Computed values

formula, symmetry, functional, layer electron affinity [eV], layer thickness between outermost nuclei [Å], layer strain when freed [%], layer spacing in the crystal [Å], shortest contact between layers [Å]
Ba₃Te₂, R3̄m, r²SCAN+rVV10, 2.59, 8.14, -0.8, 12.18, 4.89